DFT results

Crystal, Symmetry, Functional, Result
PtAgCu2Al6, P3m1, DFT (PBEsol), bulk modulus B0 120 GPa
La4NiO8, Cmmm, DFT (LDA), computed direct band gap 0.605 eV